Calculated properties

When the (111) face of Sc-Ag-Al compound ScAg2Al (No. 225) (terminated by Sc over Ag) is calculated with r2SCAN meta-GGA, the vacuum work function is 2.88 eV.